Simulation summary

r²SCAN predicts that an O atom (bonded to 1 In, 1 Ga and 2 Zn; 2.95 Å from the defect) at an O vacancy holding one H (charge +1; as H on metal; the missing O was bonded to 1 In, 1 Ga and 2 Zn; nearest metals Zn at 1.8 Å, In at 2.2 Å, Zn at 2.3 Å, Zn at 3.0 Å and Ga at 3.1 Å) in amorphous InGaZnO4 generated with a cooling rate of 3 K/ps (remark: not checked against measurements; a learned potential made the glass; without the cell's charged background, about 0.2 eV higher per unit of positive charge; with the core hole its sign may differ) has an O 1s binding energy shift without final-state effects, relative to the O average in the defect-free film of 0.18 eV and an initial-state contribution to the O 1s binding energy shift, referenced to the same atom with no defect present of 0.06 eV.